Simulation summary

## amorphous InGaZnO4 bearing 6.9 OH groups per square nanometer, O atom (in C7H12NOZr; bonded to H and Zr) of the adsorbed product of the step O-Zr(C5H5)(NMe2)2* + H2O → O-Zr(C5H5)(NMe2)(OH)* + HNMe2 (earlier: ZrCp(NMe2)3 binds at O-H and loses NMe2 as HNMe2), surface coverage 0.86 nm⁻²
r²SCAN+rVV10 results
remark: one small patch, and a learned potential made the glass; the surface is metastable, as it has a lower form; the product may have lower forms
d(O–H): 0.96 angstrom
d(O–Zr): 1.98 angstrom
vertical distance above the highest heavy atom of the adsorbate-free surface: 2.2 angstrom

## surface reaction O3_ads → O2_ads + O_ads on Ru(0001) with 5.9 × 10¹⁴ cm⁻² of preadsorbed Cl, lateral cell area: 1.02 nm²
r²SCAN+rVV10//rev-vdW-DF2 results
remark: not checked against measurements; an adsorbed state may be short-lived; it may split as it lands
energy of reaction with all species adsorbed separately: -3.07 eV

## interstitial Re in amorphous W2C, relaxation started from the biggest holes in the network, averaged over sites
PBEsol on r²SCAN geometries results
remark: not checked against measurements; a learned potential made the glass; an estimate, as the glass settled further at some sites; the glass settled further at some sites
solution energy with bulk rhenium as the reference state: 0.45 eV

## the gas-phase dissociative ionization e⁻ + NbPhF4 → NbPhF3⁺ + F + 2 e⁻
ωB97M-V//ωB97X-D3(BJ) results
remark: not checked against measurements
thermochemical onset at 0 K: 12.48 eV

## surface reaction cyclo[CH(O)CH2CH2CHCHCH2CH2CH](ads) → cod(ads) + O(ads) on Ir(100), cod: 1,5-cyclooctadiene
rev-vdW-DF2 results
remark: this method missed its lab check
forward barrier E_a,fwd, referenced to the adsorbed reactant: 0.73 eV

## Nb(CH2)(CH3)2Cl2–H bond-breaking step Nb(CH3)3Cl2* → Nb(CH2)(CH3)2Cl2* + H* on Si-terminated NbSi2(10-12) with 6.5 CH3 nm⁻² preadsorbed, lateral cell area: 1.53 nm²
harmonic transition-state theory on rev-vdW-DF2 results
remark: this method missed its lab check on clean surfaces' barriers; the surface itself rearranges; the barrier may be far too high, as the path may not begin at the reactant's lowest pose; the saddle has no imaginary mode on a rigid slab; the layer rearranges into a higher form than its reference, and a lower one may exist; may include a further rebuilding of the surface; may be too fast, as any rise to the separated fragments isn't counted
log10 of the forward rate constant in s⁻¹ at 200 °C: -2.1
log10 of the forward rate constant in s⁻¹ at 300 °C: -0.4
log10 of the forward rate constant in s⁻¹ at 400 °C: 0.8

## diamond(001) (2×1), H-covered apart from the site, reaction Cl* → Cl(g) (desorption of a radical) at a surface C atom, neighbouring C capped by H, 1.01 nm² simulation cell
HSE06-D3(BJ)//r²SCAN+rVV10 results
remark: not checked against measurements
reaction energy for desorption: 4.01 eV

## monoclinic hafnium dioxide, tin-tungsten pair (SnHf–WHf), charge 0, spin 1, about C1 symmetry, nucleus: Hf with 7 O at 2.04 to 2.25 Å, 3.41 Å from the atom with the most spin
HSE results
remark: hardly checked against measurements for such a metal; the isotropic part lacks core polarization
smallest-magnitude principal value of the ¹⁷⁷Hf hyperfine tensor: 5.46 MHz
principal component of A(¹⁷⁷Hf) with the second-largest magnitude: 5.78 MHz
principal component of A(¹⁷⁷Hf) with the largest absolute value: 6.26 MHz

## cubic indium(III) phosphide (F-43m, no. 216), gallium dopant on a phosphorus site (GaP), charge 0, spin 1, about C3v symmetry, nucleus: P with 4 In at 2.53 to 2.56 Å, 4.34 Å from the atom with the most spin, mean of 3 alike
HSE results
remark: the ground state is unsure
local spin population from Voronoi analysis: 0.026 electrons
s-projected spin magnetization within the atom's PAW sphere: 0.001 electrons
p-orbital spin population in the atom's PAW sphere: 0.013 electrons
atomic d spin population ρ_d (PAW sphere): 0.001 electrons

## Fe substituting for Zr in free-standing monolayer 1T-ZrSe2
dielectric-dependent range-separated hybrid r²SCAN results
remark: a shallow level, mostly set by the cell's size; depends on the cell's size; such values missed their lab check
ε(−1/0) − E_v: 0.51 eV
E_c − ε(−1/0): 1.31 eV
(0/-1) transition level referenced to vacuum: -5.99 eV

## MgCp2 adsorbed on bare hexagonal La2O3(0001), coverage 0.83 × 10¹⁴ cm⁻², molecular state
r²SCAN+rVV10 results
remark: partly dissociated, with a bond stretched by over 18%
total Bader charge summed over the adsorbate atoms, net of nuclear charge: 0.08 e
vacuum level shift ΔE_vac due to adsorption: 0.26 eV

## wurtzite zinc(II) oxide, rhodium dopant on a zinc site (RhZn), charge +2, spin 1/2, about Cs symmetry, nucleus: Rh with 5 O at 1.89 to 2.05 Å, part of the defect and with the most spin
HSE results
remark: transition-metal guests' couplings missed their lab check; the orbital term is left out, and may be large
Fermi contact hyperfine coupling of ¹⁰³Rh: 48.7 MHz
anisotropic ¹⁰³Rh hyperfine constant b (A∥ = a + 2b): 24.4 MHz